Computed values

gas-phase reaction AlH2Cl → AlH + HCl | RPBE//PBE0-D3(BJ) (remark: the same calculation in ωB97M-V missed its lab check on main-group barriers; the saddle lies below the separated products) | activation enthalpy at 298 K (one step): 254.3 kJ/mol
amorphous InGaZnO4, Ga atom (bonded to 4 O; 2.88 Å from the defect) at interstitial H (charge -1; as a hydroxyl; nearest metals Ga at 2.4 Å, Ga at 2.5 Å, Ga at 2.7 Å, In at 2.8 Å and Ga at 2.9 Å) | LAK on r²SCAN geometries (remark: such values missed their lab check; a learned potential made the glass; it may ionize in a larger cell; metals trap two of the electrons, and in HSE06 such forms are almost never as stable as charge +1; the sign means little, as η is near 1) | gallium-71 quadrupolar coupling C_Q: 18.7 MHz